Task: estimate the r2SCAN+D3(BJ) result for a Si-for-Bi substitution (site 2 of 2) in Pd-Bi compound Pd3Bi in No. 51 (substituted fraction x = 1/8).
Answer: energy of substitution -0.30 eV

Q: What does PBEsol+DMFT give for CoNi2Cu3 in Pm?
A: The maximum PM-phase persistent d-shell moment is 1.107 Bohr magnetons, the max. d-shell μ_inst is 1.665 Bohr magnetons and the QP mass enhancement is 2.676.

Task: estimate the GAM result for rutile MgF2 in P42/mnm.
Answer: single-crystal elastic constant C44 51.34 GPa, VRH Poisson's ratio 0.271, longitudinal wave speed c_L in a polycrystal 7.261 km s⁻¹, isotropic aggregate V_S 4.070 km s⁻¹ and Debye temperature from elastic wave velocities 601.6 K
Experimentally, it has a C44 of 56.4 GPa (tetragonal, single crystal, 298 K), a Poisson's ratio of 0.269, a longitudinal speed of sound of 7.4 km/s (rutile, polycrystal), a transverse speed of sound of 4.14 km/s (rutile, polycrystal) and a Debye temperature of 602 K (rutile, from elastic constants).

Task: estimate the r²SCAN result for K3Pb2Cl8 in P-1.
Answer: volume 37.9 Å³ per atom

Task: estimate the HSE03 result for the (110) ordered BeSe0.5Te0.5 surface in No. 122 (9.5 Å thick film).
Answer: theoretical minimum direct band gap 2.962 eV

Task: estimate the GGA-PBEsol result for the (010) MgCdSeTe surface in No. 9 (17.6 Å thick film).
Answer: γ_surf 0.34 J m-2

Q: What does PET-OMat-S (machine-learned potential) give for the Ti-Fe-Rh compound Ti4Fe3Rh in No. 123?
A: The volume is 13.4 Å³ per atom.

Task: estimate the GGA-PBEsol result for ScPtAgZn in F-43m (remark: without LO-TO splitting).
Answer: highest-frequency Γ mode without LO–TO splitting 240 1/cm

Q: What does GGA-PBEsol give for Zr4TaC4 (zirconium tantalum carbide) in No. 87?
A: The near-Fermi-level density of states (DOS, window half-width ≈ 0.2 eV) is 0.462 states/eV per atom, the modulus of rigidity (Hill average) is 133.7 GPa, the E_Hill is 330.5 GPa, the single-crystal elastic constant C11 is 416.0 GPa, the single-crystal elastic constant C12 is 87.77 GPa and the single-crystal elastic constant C13 is 119.0 GPa.

Q: What does r²SCAN give for a neutral Hf-on-Ge antisite defect in HfGe2SiO8 in No. 12 (vs. pure elements, 24 atoms/cell)?
A: The E_f is -4.93 eV.

Task: estimate the r²SCAN result for Cd5Zn2Te7 (cadmium zinc telluride) in No. 160.
Answer: lattice parameter a 4.541 Å and unit-cell edge length c 78.33 Å

Q: What does M06-2X give for Ca3In2As4 (calcium indium arsenide) in No. 12?
A: The theoretical energy gap is 3.11 eV.